{"compound": "a-HfO₂ with a surface OH coverage of 6.7 per nm²", "system": "reaction [C6H5O3P]H* + HfCl4 → [C6H5O3P]HfCl3* + HCl at a full inhibitor layer of phenylphosphonic acid (bound by PhPO3H2 + OH* → PC6H5O3* + H* + H2O; 3.3 per nm²), less one molecule per cell,, surface cell area 1.19 nm², p = 10 Pa", "method": "transition-state theory on optB88-vdW//r2SCAN+rVV10", "remark": "not checked against measurements; one patch of a glass that a learned potential made; with estimated vibrations", "log10 of the net rate per site in s⁻¹ at 150 °C, ignoring competing reactions": 4.1, "log10 of the net rate per site in s⁻¹ at 250 °C, ignoring competing reactions": 4.1, "log10 of the net rate per site in s⁻¹ at 350 °C, ignoring competing reactions": 4.1}